Calculated properties

Al2SiO5/GaN(0001) interface with a nearby oxygen vacancy, 1.1 Å deep in amorphous Al2SiO5, from the N-face GaN(000-1) interface (no. 2), at a site with bonds to 2 Al and 1 Si
functional: HSE
remark: one site in one model
total spin magnetisation in charge state +1: 1 μ_B
d_min(Al–Al) across the vacancy, q = +1: 2.87 Å
maximum on-site spin moment from Hirshfeld partitioning, on Al, charge state +1: 0.19 μ_B

HfZrO4 in Pc, F on O's site next to W on Hf's site, polar orthorhombic phase, Hf and Zr in alternate (001) planes, charge +1, spin 1, on the O site with 2 Hf and 1 Zr at a mean 2.11 Å, about C1 symmetry, nucleus: W with 6 O at 2.02 to 2.22 Å and 1 F at 2.14 Å, part of the defect and with the most spin
functional: DD-PBE0 on HSE06 geometries
remark: transition-metal guests' couplings missed their lab check; much of the isotropic part may be the PAW potential's error; the PAW potential made test molecules' isotropic parts too large; the orbital term is left out, and may be large; the isotropic part lacks core polarization
¹⁸³W Fermi contact coupling a_iso: -204 MHz

gaseous AsH2(OSiMe3), name: (trimethylsiloxy)arsine
functional: binary-encounter-Bethe (BEB) theory on G0W0 levels//ωB97X-D3(BJ)
remark: this method missed its lab check
peak electron-impact TICS: 19.2 Å²

amorphous In-Ga-Zn-O (In:Ga:Zn = 1:4:1), O atom (bonded to 1 In, 2 Ga and 1 Zn at 1.88 to 2.35 Å), no defects, quench #6
functional: r²SCAN
remark: such values missed their lab check; a learned potential made the glass
electric quadrupole coupling constant C_Q of the O-17 nucleus: 2.19 MHz
asymmetry parameter η of the electric field gradient tensor: 0.78

bare AlAs (110) surface, reaction Be (adatom) + Al (top layer) → Be (top layer) + Al (adatom) (incorporation of an adatom), slab area 1.36 nm² per cell
functional: HSE06-D3(BJ)//r²SCAN+rVV10
remark: its k-points omit Γ, so the gap may be too wide
calculated gap of the thin slab with its surface states (with Be as an adatom): 1.74 eV
highest occupied level of the slab (with Be as an adatom, relative to vacuum): -5.44 eV
lowest unoccupied level of the slab (with Be as an adatom, relative to vacuum): -3.70 eV
calculated gap of the thin slab with its surface states (with Be in the top layer, and the Al atom that it displaced as an adatom nearby): 1.91 eV
highest occupied level of the slab (with Be in the top layer, and the Al atom that it displaced as an adatom nearby, relative to vacuum): -5.51 eV
lowest unoccupied level of the slab (with Be in the top layer, and the Al atom that it displaced as an adatom nearby, relative to vacuum): -3.60 eV

4H-silicon carbide, As substituting for Si neighboring Mg substituting for Si, 4H structure, charge state -1, at the silicon site coordinated by 4 carbon atoms at 1.88 to 1.89 Å
functional: r²SCAN
remark: such values missed their lab check
Si 2p EB(defective) − EB(pristine) in the initial-state picture for an atom 3.4 Å from the defect centre: -0.64 eV
C 1s EB(defective) − EB(pristine) in the initial-state picture for an atom 3.5 Å from the defect centre: -1.69 eV
initial-state Si 2p core-level shift (CLS) in binding energy vs. pristine bulk, mean over 3 atoms 4.1 Å from the defect centre: -0.66 eV
Si 2p EB(defective) − EB(pristine) in the initial-state picture for an atom 4.6 Å from the defect centre: -0.67 eV

gas-phase dissociative electron attachment e⁻ + SeMe(NHtBu) → Se(NHtBu)⁻ + CH3
functional: CCSD(T)//ωB97X-D3(BJ)
remark: not checked against measurements
minimum energy thermochemically required for the reaction at 0 K: 0.83 eV

AlSb (space group F-43m) doped with 5.4×10²⁰ cm⁻³ Si occupying 3.12% of the Al sublattice, r2SCAN+rVV10-optimized lattice of the undoped material, ordered uncharged dopants
functional: r²SCAN
remark: not checked against measurements
mean stress-free linear lattice strain: -0.016 %
Δa/a per unit doping concentration: -0.30 Å3
calculated change in Eg due only to the lattice strain from the dopants: -0.001 eV